DFT results

tetragonal Ti2Nb5 (#139) by r²SCAN with spin–orbit coupling -> MAE per unit volume 0.0034 MJ/m³, MAE 0.0013 meV per magnetic atom
tetragonal Ba7SrTi8O24 (#107), vacant oxygen site, Wyckoff 8d, x = 0.25, y = 0, z = 0.87 by DD-RSH-CAM (remark: further charges may be stable; By its imaginary polar vibration the perfect crystal would distort at 0 K, and these numbers are for the undistorted form) -> E_c − ε(+/2+) 0.63 eV